We ran r2SCAN meta-GGA on L12 Fe₃Ga and found that its compression modulus is 175 GPa.